Calculated properties

Q: What does PBEsol give for Hg substituting for Cd (next to 1 S and 3 Se) in Cd4SSe2Te in P3m1 (1 in 16)?
A: The substitution energy is 0.8 eV.

Task: estimate the PBE result for a Nb(Ti) center (6-fold site) in 312 MAX phase C2GeTi3 (substitution level 1/24) (remark: doubtful: it includes the strain energy of another functional's geometry).
Answer: substitution energy 0.4 eV

Q: What does PET-OMat-S (machine-learned potential) give for a Sn(Ge) center (next to 3 Ge and 1 Si) in Ge2Si in Pmn21 (substitution level 1/16)?
A: The substitution energy is 0.4 eV.

Task: estimate the PET-MAD-S 1.6 (machine-learned potential) result for a Bi(Si) center in C2SiTa in P63mc (substitution level 1/8).
Answer: substitution energy 4.3 eV

Task: estimate the PBEsol result for a Sb(Se) center in B3 BeSe (substitution level 1/27).
Answer: substitution energy 3.5 eV

Q: What does r2SCAN give for a N(O) center (site 1 of 2) in HfO8Si2Zr in I-4 (substitution level 1/16) (remark: doubtful: it includes the strain energy of another functional's geometry)?
A: The substitution energy is 5.0 eV.

Task: estimate the SevenNet-0 (machine-learned potential) result for a Se(As) center (site 8 of 8) in As8B5Sc3 in Pm (substitution level 1/16).
Answer: substitution energy -0.7 eV

Q: What does r2SCAN give for Sn substituting for Ti in ZrTiN2 in R-3m (1 in 7) (remark: doubtful: it includes the strain energy of another functional's geometry)?
A: The substitution energy is 6.4 eV.

Task: estimate the PET-OMat-S (machine-learned potential) result for a Cl(S) center in CrNaS2 in R-3m (-3% biaxial strain in the (0001) plane, 1/14 doping).
Answer: substitution energy -0.3 eV

Q: What does PW91 give for Sn substituting for As in Na3AsS4 in I-43m (1 in 4) (remark: doubtful: it includes the strain energy of another functional's geometry)?
A: The substitution energy is 0.3 eV.

Task: estimate the rSCAN result for a Ta(Pb) center (site 2 of 2) in BiLiO6Pb2 in R3 (substitution level 1/6) (remark: doubtful: it includes the strain energy of another functional's geometry).
Answer: substitution energy -6.9 eV

Q: What does TPSS give for N substituting for O (next to 2 Ru) in Sr2TiRuO6 in P4/mmm (1 in 24) (remark: doubtful: it includes the strain energy of another functional's geometry)?
A: The substitution energy is 2.3 eV.

Task: estimate the LDA result for a Bi(Te) center in HgSeTeZn in Pmm2 (substitution level 1/8) (remark: doubtful: it includes the strain energy of another functional's geometry).
Answer: substitution energy 1.5 eV

Task: estimate the LDA result for a Sb(Ta) center in MoS2Se2Ta in P3m1 (substitution level 1/4) (remark: doubtful: it includes the strain energy of another functional's geometry).
Answer: substitution energy 4.4 eV

Q: What does PBE+D3(BJ) give for a Hf(Sn) center in PtSe6Sn2 in P-3m1 (substitution level 1/8) (remark: doubtful)?
A: The substitution energy is -2.5 eV.

Q: What does PBEsol give for a Si(Sn) center in AlHSnSr in P3m1 (substitution level 1/9)?
A: The substitution energy is 0.2 eV.

Q: What does PBEsol+D3(BJ) give for a Cl(Se) center (3-fold site) in BiSbSeTe2 in Cm (substitution level 1/6) (remark: doubtful: it includes the strain energy of another functional's geometry)?
A: The substitution energy is -0.4 eV.

Q: What does r2SCAN give for a C(N) center (next to 2 Ge and 2 Hf) in Ge3Hf3N8 in Imm2 (substitution level 1/16)?
A: The substitution energy is 3.4 eV.

Q: What does r2SCAN give for Ga substituting for Si in zinc-blende SiGe in F-43m (1 in 16)?
A: The substitution energy is 0.1 eV.

Task: estimate the PBE result for a Co(Cu) center (site 1 of 2) in Cu2HfS4Zn in I-4 (substitution level 1/8).
Answer: substitution energy 1.1 eV

Task: estimate the MACE-MPA-0 (machine-learned potential) result for a Sb(V) center in S4VW in P-6m2 (substitution level 1/4) (remark: doubtful: it includes the strain energy of another functional's geometry).
Answer: substitution energy 4.2 eV

Q: What does SevenNet-0 (machine-learned potential) give for an In(Cd) center in Al2CdO4 in I41/amd (substitution level 1/4)?
A: The substitution energy is 0.2 eV.

Task: estimate the PET-OMat-S+D3(BJ) (machine-learned potential) result for a C(B) center in zinc-blende BSb (substitution level 1/27).
Answer: substitution energy 1.9 eV

Q: What does PBE give for a Bi(Se) center (site 1 of 7) in Mo3SSe7W in P3m1 (substitution level 1/21) (remark: doubtful: it includes the strain energy of another functional's geometry)?
A: The substitution energy is 2.1 eV.

Task: estimate the LDA result for a Se(Te) center in TeZn in F-43m (substitution level 1/16) (remark: doubtful: it includes the strain energy of another functional's geometry).
Answer: substitution energy -0.4 eV

Task: estimate the SevenNet-0 (machine-learned potential) result for a F(O) center in O2Ti-II (substitution level 1/16).
Answer: substitution energy -0.3 eV

Task: estimate the rSCAN result for a Pt(Ni) center in C15 HfNi2 (substitution level 1/16) (remark: doubtful: it includes the strain energy of another functional's geometry).
Answer: substitution energy -0.9 eV

Task: estimate the PET-OMat-S (machine-learned potential) result for a Cd(Ga) center (site 1 of 6) in ordered GaP0.5As0.5 in P3m1 (substitution level 1/18).
Answer: substitution energy 1.0 eV

Task: estimate the RPBE result for Zn substituting for Mg (next to 3 Ge and 9 Mg) in Mg5Ge in R32 (1 in 20) (remark: doubtful: it includes the strain energy of another functional's geometry).
Answer: substitution energy 0.0 eV

Q: What does PET-OMat-S (machine-learned potential) give for a Na(Mg) center in AlGaMgO4 in Imma (substitution level 1/4)?
A: The substitution energy is 4.5 eV.

Q: What does r2SCAN+rVV10 give for a P(O) center (site 2 of 3) in O8Si3Ti in Immm (substitution level 1/24) (remark: doubtful: it includes the strain energy of another functional's geometry)?
A: The substitution energy is 9.5 eV.

Q: What does r2SCAN give for an In(Si) center (next to 3 Hf, 2 Si and 4 Zr) in ordered Zr0.5Hf0.5Si in P21/m (substitution level 1/16) (remark: doubtful: it includes the strain energy of another functional's geometry)?
A: The substitution energy is 1.9 eV.